First-principles data

When P2S3Se3Ti [P-3] is calculated with DFT-r2SCAN, the formation energy is -0.60 eV atom⁻¹.